Simulation summary

With Kwant, on bands from HSE06 with spin-orbit coupling, we obtain for potassium trithiostannate (K2SnS3) (P-1, No. 2) a peak forward tunnelling current of -5.2 log₁₀ of A/cm², a tunnelling resistance at zero bias of 3.19 log₁₀ of Ω cm² and a tunnelling current at a reverse bias of 0.3 V of -1.5 log₁₀ of A/cm².
Calculations on wurtzite lithium bromide with Kwant, on bands from HSE06 with spin-orbit coupling (remark: or less) yield a peak forward tunnelling current of -6 log₁₀ of A/cm² and a tunnelling current at a reverse bias of 0.3 V of -6 log₁₀ of A/cm².
Calculations on inverse spinel Zn2SnO4 (Imma) with Kwant, on bands from HSE06 with spin-orbit coupling (remark: or less) yield a peak forward tunnelling current of -6 log₁₀ of A/cm² and a tunnelling current at a reverse bias of 0.3 V of -6 log₁₀ of A/cm².
With Kwant, on bands from HSE06 with spin-orbit coupling, we obtain for rutile tin dioxide (remark: or less) a peak forward tunnelling current of -6 log₁₀ of A/cm² and a tunnelling current at a reverse bias of 0.3 V of -6 log₁₀ of A/cm².
With Kwant, on bands from HSE06 with spin-orbit coupling, we obtain for wurtzite ZnO (P63mc) a peak forward tunnelling current of -5.2 log₁₀ of A/cm², a tunnelling resistance at zero bias of 3.2 log₁₀ of Ω cm² and a tunnelling current at a reverse bias of 0.3 V of -1.72 log₁₀ of A/cm².
With Kwant, on bands from HSE06 with spin-orbit coupling, we obtain for Mg2TaN3 (Cmc2_1, No. 36) (remark: or less, for an indirect gap, without phonons) a peak forward tunnelling current of -6 log₁₀ of A/cm² and a tunnelling current at a reverse bias of 0.3 V of -6 log₁₀ of A/cm².
With Kwant, on bands from HSE06 with spin-orbit coupling, we obtain for Rb3CuTe2 (R-3c, No. 167) (remark: or less) a peak forward tunnelling current of -6 log₁₀ of A/cm².
Calculations on Sr2Sn (Pnma, No. 62) with Kwant, on bands from HSE06 with spin-orbit coupling yield a peak forward tunnelling current of 2.3 log₁₀ of A/cm², a tunnelling resistance at zero bias of -4 log₁₀ of Ω cm² and a tunnelling current at a reverse bias of 0.3 V of 4.55 log₁₀ of A/cm².
Calculations on Rb5CuO2S (P4/mmm) (plane: (1 0 0), donors: 10, acceptors: 10, bias: 0.3, share: 20) with Kwant, on bands from HSE06's form (at 20% exact exchange) with spin-orbit coupling (remark: or less) yield a peak forward tunnelling current of -6 log₁₀ of A/cm².
With Kwant, on bands from HSE06 with spin-orbit coupling, we obtain for SrSe3 (Pc, No. 7) a peak forward tunnelling current of 1.74 log₁₀ of A/cm², a tunnelling resistance at zero bias of -3.6 log₁₀ of Ω cm² and a tunnelling current at a reverse bias of 0.3 V of 4.9 log₁₀ of A/cm².
Calculations on Hg3In2Se6 (R3) with Kwant, on bands from HSE06 with spin-orbit coupling yield a peak forward tunnelling current of 3.6 log₁₀ of A/cm², a tunnelling resistance at zero bias of -5.1 log₁₀ of Ω cm² and a tunnelling current at a reverse bias of 0.3 V of 5.26 log₁₀ of A/cm².
Calculations on MgMoN2 (P6_3/mmc, No. 194) with Kwant, on bands from HSE06 with spin-orbit coupling (remark: or less, for an indirect gap, without phonons) yield a peak forward tunnelling current of -6 log₁₀ of A/cm² and a tunnelling current at a reverse bias of 0.3 V of -6 log₁₀ of A/cm².
Calculations on AgGaTe2 (I-42d) with Kwant, on bands from HSE06 with spin-orbit coupling yield a peak forward tunnelling current of 5.4 log₁₀ of A/cm², a tunnelling resistance at zero bias of -6.56 log₁₀ of Ω cm² and a tunnelling current at a reverse bias of 0.3 V of 6.3 log₁₀ of A/cm².
Calculations on calcium orthostannate (Ca2SnO4) (Pbam, No. 55) with Kwant, on bands from HSE06 with spin-orbit coupling (remark: or less, for an indirect gap, without phonons) yield a peak forward tunnelling current of -6 log₁₀ of A/cm².
Calculations on Ag3Zn2SbO6 (R-3c, No. 167) with Kwant, on bands from HSE06 with spin-orbit coupling yield a peak forward tunnelling current of -5 log₁₀ of A/cm², a tunnelling resistance at zero bias of 2.9 log₁₀ of Ω cm² and a tunnelling current at a reverse bias of 0.3 V of -0.7 log₁₀ of A/cm².
Calculations on PtIn6Ge2O9 (Fm-3m, No. 225) (donors: 10, acceptors: 10, bias: 0.3, permittivity: 8.38) with Kwant, on bands from HSE06 with spin-orbit coupling (remark: or less, for an indirect gap, without phonons, with a chosen permittivity of 8.38) yield a peak forward tunnelling current of -6 log₁₀ of A/cm².